{"compound": "triclinic Mg₃ZnGe₂Si₂N₈", "space_group": "P1", "method": "PBEsol+D3", "remark": "doubtful: it includes the strain energy of another functional's geometry", "ΔE_mix vs. Pc Mg₂GeSiN₄ and Pc Zn₂GeSiN₄ [meV per atom]": -4.306}